Crystal; System; Functional; Remark; Minimum Ru-Ti distance between adsorbate Ru and surface Ti [angstrom]; Largest Ru-C bond length change upon adsorption [angstrom]; Maximum adsorption-induced C–C bond length change [angstrom]
Ru(EtCp)2 adsorbed on TiN(111), with a full layer of O in the places of the next N; coverage 0.68 per nm², intact; r2SCAN+rVV10; "an idealized termination; a bond of the surface opens"; 2.77; 0.046; 0.012